Calculated properties

## orthorhombic nickel sulphate [Cmcm], ion: Cu, by: interstitial, directions: 1
r²SCAN (on a learned potential's structures, which DFT didn't relax again where its forces were small, with any size correction from that potential's own relaxations) results
diffusion barrier of interstitial copper along the most favourable path: 1.45 eV

## hexagonal Nb3V2Ge3C(11-20) surface [P6_3/mcm]
r²SCAN+rVV10 results
work function: 4.56 eV

## trigonal NaSnP [P-3m1]
r²SCAN+rVV10 results
shear modulus: 23 GPa
Young's modulus: 58 GPa

## NbSiAs [P4/nmm], (001) surface
PBEsol results
work function: 4.99 eV

## tetragonal Cs2PtGeO4 [P4_2/n]
HSEsol results
net magnetization: 0.00 μ_B/atom

## Sr5LaSn4O14 [Cm]
r²SCAN+rVV10 results
bulk modulus: 136 GPa

## 1T-vanadium disulfide [P-3m1]
r²SCAN+rVV10 results
density ρ: 3.62 g cm⁻³
E_hull (compound itself excluded from the hull): 27 meV/atom
energy of cohesion: 4.73 eV per atom
DOS at EF: 0.15 per eV per atom

## tetragonal PtTlPb(101) surface [P4/nmm]
r²SCAN+rVV10 results
E_surf: 0.68 J m-2